Calculated properties

At the DFT-PBEsol level, SrMg3SiN4 (I4_1/a) shows a formation energy of -1.1 eV per atom.

At the BEEF-vdW level, cubic barium zirconate (Pm-3m) shows a bulk modulus of 147 GPa.